| crystal | system | method | remark | solute segregation energy, referenced to a substitutional site in bulk Ru (negative values favour segregation) [eV] |
|---|---|---|---|---|
| Ag at the (10-12)[1-210] symmetric tilt grain boundary of hcp Ru | substituting on the most open Ru site, one solute atom per 0.69 nm² | r2SCAN | this method missed its lab check | -0.64 |